Simulation summary

## LiTiI₄ (P2/m)
r2SCAN+U+rVV10 results
μ0M: 0.059 T

## Mn₆FeIr (P4/mmm)
r2SCAN results
ε′(633 nm): 3.0
Im(ε) at 633 nm: 31

## PtCuAg₂ (R3m)
r2SCAN results
elastic stiffness C11: 247 GPa
elastic stiffness C12: 114 GPa
elastic stiffness C13: 101 GPa
elastic stiffness C33: 229 GPa
elastic stiffness C44: 34.9 GPa
elastic stiffness C14: 17.3 GPa

## Hf₂FeAu (P4/mmm)
r2SCAN results
ε2^inter(0.5 eV): 66
ε2^inter(0.75 eV): 45
ε2^inter(1 eV): 30
ε2^inter(1.25 eV): 20
ε2^inter(1.5 eV): 18
ε2^inter(2 eV): 13

## ScV6Ga6 (Immm)
r2SCAN results
V/N: 15.8 Å³ per atom

## Sr₂P₃ (Pnna)
r2SCAN results
intraband plasma frequency: 2.86 eV
square root of the mean-square Fermi velocity: 5.13 ×10⁵ m/s
figure of merit ρ0λ: 32.6 ×10⁻¹⁶ Ω m²
lowest plasma frequency ωp: 0.76 eV
largest principal value of ωp: 3.71 eV
resistivity scaling figure of merit ρλ for the best axis: 20.6 ×10⁻¹⁶ Ω m²

## TlAcSeS (R3m)
r2SCAN+rVV10 results
valence-band separation Ev1 − Ev2: 0.91 eV

## KCu(HSeO₃)₂Cl (P2/c)
r2SCAN+U results
E_form: -1.15 eV/atom

## Sc₈Ge₃PS₄ (R3̄m)
r2SCAN results
remark: metallic, and in good metals electrons carry most of the heat
bulk modulus divided by modulus of rigidity: 1.49
speed of sound (longitudinal): 6.52 km s⁻¹
S-wave velocity VS: 3.88 km s⁻¹
average acoustic velocity: 4.29 km s⁻¹
Debye temperature (ΘD): 477 K
minimum lattice thermal conductivity: 1.1 W/m·K

## MnHCl₃ (P1̄)
r2SCAN+U+rVV10 results
electron effective mass for density of states calculations: 5.8 mₑ
effective DOS Nc (T = 300 K): 3.5e+20 per cm³
CB1–CB2 separation within the CBM spin channel: 0.11 eV
hole effective mass: 2.0 mₑ
m*_DOS,h: 5.4 mₑ
Nv at 300 K: 3.2e+20 per cm³

## FeCo₄Zn₂ (Cmmm)
r2SCAN results
intraband plasma frequency: 6.06 eV
square root of the mean-square Fermi velocity: 5.35 ×10⁵ m/s
figure of merit ρ0λ: 9.93 ×10⁻¹⁶ Ω m²
lowest plasma frequency ωp: 5.88 eV
largest principal value of ωp: 6.25 eV
resistivity scaling figure of merit ρλ for the best axis: 8.45 ×10⁻¹⁶ Ω m²

## MgCd₃Se₄ (P4̄3m)
HSE06 results
calculated lowest direct bandgap: 2.04 eV
calculated SOC-corrected band gap: 1.90 eV
calculated minimum direct band gap with spin-orbit coupling: 1.90 eV

## LaAu4InAl2 (R-3m)
r2SCAN results
reflectance at 450 nm: 67 %
reflectance at 550 nm: 62 %
reflectance at 633 nm: 58 %
reflectance at 650 nm: 57 %

## VMn₂Ru₃ (P4/mmm)
r2SCAN results
elastic stiffness C11: 369 GPa
elastic stiffness C12: 170 GPa
elastic stiffness C13: 149 GPa
elastic stiffness C33: 314 GPa
elastic stiffness C44: 121 GPa
elastic stiffness C66: 138 GPa

## KTlIn2I4 (P2/m)
r2SCAN+rVV10 shifted to the HSE06 gap results
calculated absorption threshold measured from the band-gap energy: 0.17 eV
direct-transition absorption onset at α = 10 × 10⁴ cm⁻¹: 3.15 eV
α at 589 nm (direct transitions only): 0.00 per μm
ideal solar cell efficiency for a 0.5 μm thick absorber with direct absorption only: 13.9 %

## K₂BaUSe₄ (P2/m)
r2SCAN+rVV10 results
ΔE_hull: 32 meV/atom
cohesive energy (E_coh): 4.38 eV/atom
calculated density: 4.91 g/cm3

## Ca₆ThTe₈ (Fm3̄m)
r2SCAN+rVV10 results
CBM effective mass: 0.46 mₑ

## CuMg₃O₄ (Pm3̄m)
r2SCAN results
wavelength of the reflectance dip: 470 nm
reflectance at the dip minimum: 1 %

## Hf₂Rh₂Au (P4/mbm)
r2SCAN results
lightness (L*): 74
CIELAB a*: 0.00
b* (CIELAB color): 2
chroma C*: 2

## CaPdIn (P-62m)
r2SCAN results
(ρλ)_max (worst transport axis): 15.6 ×10⁻¹⁶ Ω m²

## TmZnSn₂ (P4/nmm)
r2SCAN results
remark: metallic, and in good metals electrons carry most of the heat
bulk modulus divided by modulus of rigidity: 2.10
speed of sound (longitudinal): 3.62 km s⁻¹
S-wave velocity VS: 1.96 km s⁻¹
average acoustic velocity: 2.18 km s⁻¹
Debye temperature (ΘD): 230 K
minimum lattice thermal conductivity: 0.53 W/m·K

## La₅SbSe₄ (Immm)
r2SCAN+rVV10 results
average Bader charge of La: 1.55 e
average Bader charge of Sb: -1.70 e
average Bader charge of Se: -1.52 e

## Pr2Co3Ge5 (Ibam)
r2SCAN results
N(EF): 0.52 per eV per atom

## SrSiF (R3̄m)
r2SCAN shifted to the HSE06 gap results
refractive index at 589 nm (E ⊥ c): 3.81
index of refraction for c-polarized light (589 nm): 3.50

## Mg₈Ir₂Bi₃ (Cmmm)
r2SCAN results
DOS(EF) (with SOC): 0.41 per eV per atom

## SrPuV₂O₈ (I4̄m2)
r2SCAN results
mh (∥ ab): 9.1 mₑ
effective mass of holes in the c direction: 8.2 mₑ

## ZrMnAs₂ (P4/nmm)
r2SCAN results
V/N: 17.4 Å³ per atom

## YCu₄Au₈ (I4/mmm)
r2SCAN results
reflectance at 450 nm: 51 %
reflectance at 550 nm: 58 %
reflectance at 633 nm: 73 %
reflectance at 650 nm: 75 %

## PdC₈O₂N₂H₁₀I₂ (P1̄)
HSE06 results
calculated lowest direct bandgap: 3.68 eV
calculated SOC-corrected band gap: 3.32 eV
calculated minimum direct band gap with spin-orbit coupling: 3.56 eV

## LiAg2PS4 (I-42m)
r2SCAN results
ΔE_hull: 22 meV/atom
cohesive energy (E_coh): 3.33 eV/atom
calculated density: 3.73 g/cm3

## CsCaHF2 (P4/mmm)
r2SCAN results
calculated lowest direct bandgap: 4.91 eV

## YMg₃Ag₄ (P4/mmm)
r2SCAN results
(ρλ)_max (worst transport axis): 12.4 ×10⁻¹⁶ Ω m²